Computed values

Task: estimate the PBEsol result for CdMg3Te4 (#8).
Answer: mean distance from Cd to its 4 nearest neighbours 2.815 Å and mean distance from Mg to its 4 nearest neighbours 2.789 Å